At the HSE06-D3(BJ)//r²SCAN+rVV10 level, the reaction Pb (adatom) + As (top layer) → Pb (top layer) + As (adatom) (incorporation of an adatom) on clean As-terminated Si(001)-(2×1) (2.36 nm² supercell) (remark: not checked against measurements) shows an incorporation energy (negative if favourable) of 1.18 eV. At the ωB97M-V//r²SCAN+rVV10 level, the reaction Mg (adatom) + Ga (top layer) → Mg (top layer) + Ga (adatom) (incorporation of an adatom) on clean (110) surface of GaP (1.25 nm² supercell) (remark: not checked against measurements) shows an incorporation energy (negative if favourable) of -0.40 eV. According to rev-vdW-DF2//r²SCAN+rVV10, the reaction Al (adatom) + Ga (top layer) → Al (top layer) + Ga (adatom) (incorporation of an adatom) on clean (110) surface of GaSb (1.58 nm² supercell) (remark: not checked against measurements) has an incorporation energy (negative if favourable) of -0.38 eV. At the r²SCAN+rVV10 level, the reaction N (adatom) + As (top layer) → N (top layer) + As (adatom) (incorporation of an adatom) on clean (110) surface of InAs (1.57 nm² supercell) (remark: not checked against measurements; includes a rearrangement of the surface) shows an incorporation energy (negative if favourable) of -0.17 eV.